Calculations on SiH3CH3 adsorbed on Si-terminated tetragonal MoSi2(112) precovered with 4.0 PF3 per nm² (1.24 nm² cell) with rev-vdW-DF2 (remark: the surface itself rearranges; the layer rearranges into a lower form than its reference; the layer has a lower arrangement that the search missed; the search may have missed a lower arrangement of the layer) yield a shortest adsorbate-to-substrate H–Si bond distance of 1.89 Å, a d_C–H of the adsorbed species of 1.10 Å, a d_C–Si of the adsorbed species of 1.86 Å and a longest Si-H bond length in the adsorbate of 1.56 Å. Calculations on atomic H adsorbed on Ni-terminated δ-Ni2Si(100) (axes b < a < c) precovered with 11.5 Si per nm² (1.05 nm² cell) with rev-vdW-DF2 (remark: the surface itself rearranges; the layer rearranges into a higher form than its reference, and a lower one may exist) yield a shortest adsorbate-to-substrate H–Si bond distance of 1.50 Å.